Calculations on orthorhombic K3SbS4 with r2SCAN+rVV10 yield a ρ of 2.69 g/cm3, a signed distance to the hull of all other phases (positive above) of -42 meV/atom and a cohesion energy of 3.31 eV per atom. With r2SCAN, we obtain for CsScO2 (space group No. 122) a ρ of 4.21 g/cm3, a signed distance to the hull of all other phases (positive above) of -19 meV/atom and a cohesion energy of 5.51 eV per atom. Calculations on Li2HgSiTe4 (space group No. 82) with r2SCAN+rVV10 yield a ρ of 5.13 g/cm3, a signed distance to the hull of all other phases (positive above) of 4 meV/atom and a cohesion energy of 2.87 eV per atom. Calculations on KAg2VO4 (space group No. 121) with r2SCAN yield a ρ of 5.05 g/cm3, a signed distance to the hull of all other phases (positive above) of 15 meV/atom and a cohesion energy of 4.46 eV per atom. With r2SCAN+D3, we obtain for rhombohedral Bi2Se3 (space group No. 166) a ρ of 7.48 g/cm3 and a signed distance to the hull of all other phases (positive above) of -73 meV/atom. When it is measured, the density is 7.5 g/cm³ (hexagonal, 298 K). With PBEsol, we obtain for K2Dy3O(BO3)3 (space group Cm) a ρ of 5.40 g/cm3. Calculations on Y3Te4 (space group No. 221) with r2SCAN+rVV10 yield a ρ of 5.68 g/cm3, a signed distance to the hull of all other phases (positive above) of 105 meV/atom, a cohesion energy of 4.87 eV per atom and an electronic DOS g(EF) of 0.23 per eV per atom. With r2SCAN, we obtain for CaCu4Ga (space group No. 187) a ρ of 6.58 g/cm3, a signed distance to the hull of all other phases (positive above) of -1 meV/atom, a cohesion energy of 3.63 eV per atom and an electronic DOS g(EF) of 0.34 per eV per atom. Calculations on Sr2MgP2 (space group Ibam) with r2SCAN+rVV10 yield a ρ of 3.30 g/cm3, a signed distance to the hull of all other phases (positive above) of 25 meV/atom and a cohesion energy of 3.77 eV per atom. With r2SCAN, we obtain for AlSb (space group F-43m) a ρ of 4.19 g/cm3, a signed distance to the hull of all other phases (positive above) of -270 meV/atom and a cohesion energy of 3.34 eV per atom. When it is measured, the density is 4.26 g/cm³ (300 K) and the cohesive energy is 3.38 eV per atom (heats of formation). Calculations on Rb2CaSn3O8 (space group No. 166) with r2SCAN yield a ρ of 4.76 g/cm3, a signed distance to the hull of all other phases (positive above) of 37 meV/atom and a cohesion energy of 4.60 eV per atom. Calculations on MgGa2Te4 (space group I-42m) with r2SCAN yield a ρ of 4.94 g/cm3, a signed distance to the hull of all other phases (positive above) of 20 meV/atom and a cohesion energy of 2.93 eV per atom.